First-principles data

Compound & Case & Theory & Remark & out-of-plane polar offset Δz(cation–anion) at cation plane 1 [Å] & out-of-plane polar offset Δz(cation–anion) at cation plane 2 [Å] & out-of-plane polar offset Δz(cation–anion) at cation plane 3 [Å] & out-of-plane polar offset Δz(cation–anion) at cation plane 4 [Å] & out-of-plane polar offset Δz(cation–anion) at cation plane 5 [Å] & out-of-plane polar offset Δz(cation–anion) at cation plane 6 [Å] \\
\hline
polar o-phase (Pca21) Hf$_{0.5}$Zr$_{0.5}$O$_2$ (111) layer between two grounded Pt (111) contacts & 6 cation planes thick, ordered alloy, fcc Pt strained to fit the film, abrupt single-domain model, polarization counted from cubic fluorite, with 1/2 N added for each outermost cation at its top interface, polarized away from the top interface, planes counted from the interface that the polarization points away from & r2SCAN+rVV10 & not checked against measurements; an electrode reconstructed & 0.14 & 0.14 & 0.15 & 0.15 & 0.14 & 0.20 \\